According to r²SCAN, C in place of O with additional H near the interface of amorphous SiO2 atop amorphous InGaZnO4 in model 2 (distance from interface 1 into the amorphous InGaZnO4: 1.9 Å) (remark: one site in one model; one charge is only metastable; the glass itself may hold the carrier; the passivant doesn't stay bonded at the defect; includes a wider rearrangement of the stack; an unsure charge correction; its depth differs with its charge; the same calculation in HSE06 missed its lab check) has a thermodynamic charge-state transition energy (+7/+5) measured from the valence band top of amorphous InGaZnO4 of 2.32 eV and a thermodynamic charge-state transition energy (+7/-1) measured from the valence band top of amorphous InGaZnO4 of 1.92 eV.
According to HISS, a Ga vacancy with added H near the interface of amorphous HfO2 on amorphous InGaZnO4 (1.0 Å into the amorphous InGaZnO4 from interface 1) (remark: one site in one model; includes a wider rearrangement of the stack; an unsure charge correction; a broken-symmetry spin state; its depth differs with its charge; the same calculation in HSE06 missed its lab check) has a thermodynamic charge-state transition energy (+4/+1) measured from the valence band top of amorphous InGaZnO4 of 1.80 eV.
At the r²SCAN level, an O vacancy with added NH near the interface of amorphous Al2O3 on amorphous InGaZnO4 (distance from interface 1 into the amorphous InGaZnO4: 6.4 Å) (remark: one site in one model; a metastable level in HSE06; the glass itself may hold the carrier; the passivant doesn't stay bonded at the defect; includes a wider rearrangement of the stack; an unsure charge correction; its depth differs with its charge; the same calculation in HSE06 missed its lab check) shows a thermodynamic charge-state transition energy (+5/+4) measured from the valence band top of amorphous InGaZnO4 of 0.23 eV and a thermodynamic charge-state transition energy (+3/+2) measured from the valence band top of amorphous InGaZnO4 of 1.43 eV.